DFT results

CdZn3Hg2S5Se in Cm
functional: r²SCAN-L
mean electron mass: 0.10 electron masses

SrZn2AlSi in I4mm
functional: PET-OMat-S (machine-learned potential)
lowest optical phonon at the zone centre (negative if imaginary): 80.36 cm⁻¹

SrPbCu2Sb2 in P-3m1
functional: MN12-SX
calculated band gap: 0.00 eV

TaW5 in Cmmm, #65, pressure: 6 GPa
functional: EAM (force field)
lowest optical phonon at the zone centre (negative if imaginary): 123.0 cm⁻¹

Zr2TiRh in P4/mmm, #123
functional: MACE-MPA-0 (machine-learned potential)
volume: 18.9 Å³ per atom

Mg2Pt3Si in R-3m
functional: revTPSS
density of states within about 0.2 eV of the Fermi level: 0.254 states/eV per atom

Bi2Sb2SSeTe4 in Cm, #8, uniaxial [001] strain of +2%
functional: MACE-MPA-0+D3(BJ) (machine-learned potential)
energy relative to the unstrained cell: 1.528 meV/atom
uniaxial stress, positive in tension: 0.829 GPa

6H-PbI2
functional: r²SCAN+rVV10
lowest optical phonon at the zone centre (negative if imaginary): 13.20 cm⁻¹

InGa3AlSb5 in R3m, #160, biaxially strained by -2% in the (0001) plane
functional: r²SCAN+SOC
calculated band gap: 0.00 eV

NaGeSb in P63mc, #186, +2% biaxial strain parallel to (0001), zero out-of-plane strain
functional: DFT (PBEsol)
lowest optical phonon at the zone centre (negative if imaginary): 30.85 cm⁻¹

Mg2Zr2Au2AgZn in P-4m2, #115
functional: DFT (PBEsol)
bulk modulus: 115 GPa

MgLaZn2Ga in I-4m2, #119
functional: PET-OMat-S (machine-learned potential)
energy of formation: -0.38 eV per atom

Zr2CuHg in P4/mmm, #123
functional: DFT (PBEsol)
remark: without LO-TO splitting
top optical phonon: 177 cm⁻¹

Ca2PdSn in P4/mmm, #123
functional: r2SCAN meta-GGA
remark: doubtful
density of states within about 0.2 eV of the Fermi level: 0.322 states/eV per atom
mean Fermi velocity: 8.147 10⁵ m/s

Ba3Mg2As4 in C2/m, #12, pressure: 3 GPa
functional: r2SCAN meta-GGA
volume: 28.0 Å³ per atom

Y2CN2O2 in P-3m1, #164, +6.75% [11-20]/[1-100] shear strain
functional: DFT (PBEsol)
lowest optical phonon at the zone centre (negative if imaginary): 118.4 cm⁻¹
mean electronic relative permittivity: 4.134
long-wavelength refractive index (mean over directions): 2.033